{"compound": "Rh2CuAl", "space_group": "P4/mmm", "method": "SevenNet-l3i5 (machine-learned potential)", "softest optical mode frequency at q = 0 (negative if unstable) [cm-1]": 113.1}
{"compound": "trigonal Sc2Sn2Te5", "space_group": "P-3m1", "method": "hybrid DFT (HSE06)", "calculated band gap Eg [eV]": 0.40}
{"compound": "monoclinic AlCuSTe", "space_group": "Cc", "method": "GW (G0W0 from r²SCAN)", "calculated band gap Eg [eV]": 2.19}
{"compound": "monoclinic BiLuO4", "space_group": "C2/c", "system": "lattice parameters set to ScBiO4 values", "method": "SevenNet-l3i5 (machine-learned potential)", "softest optical mode frequency at q = 0 (negative if unstable) [cm-1]": 72.40}